Computed values

## HfNbCN [P4/mmm], neutral Nb vacancy, 32-atom cell
PBE results
mean outward shift of the defect site's first shell of neighbours: 0.046 Å
largest shift of a host atom: 0.066 Å